DFT results

[DFT-r2SCAN] Ga2Hg2Sr (I4/mmm): density = 8.679 g/cm^3, avg. NN distance rNN = 2.887 Å, lattice constant a = 4.481 Å, unit-cell edge length c = 11.97 Å, mean distance between the gallium site and the 4 closest atoms = 2.742 Å
[DFT (LDA)] IrTa3 (Pm-3n), on the lattice of Mo3Ir: DOS near EF (about ±0.2 eV) = 0.532 states/eV per atom
[HSE12s] zinc-blende InN: theoretical E_gap = 0.7 eV [experiment: band gap = 0.61 eV (zincblende, direct)]
[MACE-MPA-0 (machine-learned potential)] Sn2Au2InCu (R3m): ΔEf = -0.1 eV per atom
[DFT-r2SCAN] ZnLaPO (R-3m) (remark: without LO-TO splitting): highest phonon wavenumber at q = 0 (without LO–TO splitting) = 417 cm^-1
[DFT-r2SCAN] Cd2SrO3 (Immm): me* = 0.23 m₀
[PET-OMat-S (machine-learned potential)] SnRb2Cl2I4 (C2/m): volume per atom = 42 A^3/atom
[DFT-PBEsol] Sn7Se5Te2 (R-3m): softest optical mode frequency at q = 0 (negative if unstable) = 26.70 cm^-1